1. thermal ALD of W on W(110) from WH2Cp2, then O3, then H2, doses: 10 Pa for 2 s then 100 Pa for 10 s then 100 Pa for 10 s, with 5 s purges: a mean-field microkinetic model on RPBE//rev-vdW-DF2 (worse than guessing on published processes) (remark: this model missed its lab check; the precursor already loosens a ligand as it lands; the model has no sink for the precursor's carbon, so any that stays limits growth; saturation is unsure, as dense layers rebuild the surface; no growth of W, with solid WO3 favoured; that may be false, as this functional puts deposition too far uphill) net per-cycle W growth at 100 °C 0.00 atoms/nm²